DFT results

With r2SCAN, we obtain for tetragonal CsCeF6 (No. 84) an E_f of -3.23 eV/atom.

Calculations on triclinic NaPr(SeO4)2 (No. 2) with r2SCAN yield an E_f of -1.66 eV/atom.

With r2SCAN, we obtain for orthorhombic SrBiCuS3 (No. 62) an E_f of -1.07 eV/atom.

With r2SCAN, we obtain for InSnF5 (Immm) an E_f of -2.55 eV/atom.

With r2SCAN, we obtain for Y4Ir4Ga (C2/m) an E_f of -0.90 eV/atom.

Calculations on monoclinic Ca2BiMnO6 (No. 11) with r2SCAN+U yield an E_f of -2.25 eV/atom.

With r2SCAN+rVV10, we obtain for monoclinic KSrCdBr5 (No. 15) an E_f of -1.73 eV/atom.

Calculations on Sc11Ir4Ga9 (Cmmm) with r2SCAN yield an E_f of -0.80 eV/atom.

Calculations on hexagonal SrAlGe (No. 187) with r2SCAN yield an E_f of -0.56 eV/atom.

Calculations on CoO2 (Cm) with r2SCAN+U+rVV10 yield an E_f of -0.81 eV/atom.

With r2SCAN, we obtain for monoclinic LaY2ScP4 (No. 10) an E_f of -1.74 eV/atom.

Calculations on orthorhombic HfPdSb (No. 62) with r2SCAN yield an E_f of -0.62 eV/atom.

With r2SCAN+rVV10, we obtain for CsPbCdCl5 (C2/c) an E_f of -1.62 eV/atom.

Calculations on rhombohedral Tl4UPu3Te8 (No. 166) with r2SCAN+rVV10 yield an E_f of -1.00 eV/atom.

With r2SCAN+U+rVV10, we obtain for monoclinic FeSi2O6 (No. 15) an E_f of -2.44 eV/atom.

Calculations on C3H7O8Yb (P-1) with r2SCAN+rVV10 yield an E_f of -1.35 eV/atom.